{"compound": "Na2CaBe2F8", "space_group": "R-3m, no. 166", "method": "DFT-PBEsol", "mean electron mass [m_e]": 0.59}
{"compound": "He", "space_group": "Fm-3m, no. 225", "system": "pressure: 4 GPa", "method": "r²SCAN+D3(BJ)", "theoretical band gap [eV]": 19.60}